Formula & Symmetry & Case & Functional & Surface energy [J/m²] \\
\hline
Er$_{2}$RuIr & P4/mmm, No. 123 & (210) face & r²SCAN & 2.03 \\
TmNi2RuBe2(021) surface & Cmmm, orthorhombic & without spin polarization & r²SCAN & 2.38 \\
D03 TaW$_{3}$ & - & (211) face & r²SCAN & 3.67 \\
Y3Ni2IrAl3 & P-62m & (10-10) surface, no spin & r²SCAN & 1.55 \\
ZnInNS & Pca2$_{1}$, No. 29 & (010) face & r²SCAN & 0.52 \\
ThNi$_{2}$RuBe$_{2}$ & Cmmm, No. 65 & (201) face, no spin & r²SCAN & 2.05 \\
Ca$_{2}$HfZrO$_{6}$ & P4$_{2}$/n, No. 86 & (100) face & r²SCAN & 1.23 \\
NiTi2Te4 & C2/m & (11-2) surface & r²SCAN & 0.30 \\
Ta$_{3}$W$_{2}$SiB$_{2}$ & I4cm, No. 108 & (310) face & r²SCAN & 3.27 \\
BaNb4O11 & P6322 & (11-21) surface & r²SCAN & 0.85 \\
Sc6In2N & Fm-3m & (111) surface & r²SCAN & 1.17 \\
MgPd$_{11}$P$_{2}$ & P4/mmm, No. 123 & (101) face & r²SCAN & 1.59 \\
ErIr3B2 & P6/mmm & (21-31) surface & r²SCAN & 2.14 \\
Ca$_{3}$MgHf$_{3}$ZrO$_{12}$ & R3, No. 146 & (0001) face & r²SCAN & 0.90 \\
Ti3P & P42/n & (110) surface & r²SCAN & 2.01 \\
MgHf3N & Pm-3m & (100) surface & r²SCAN & 1.74 \\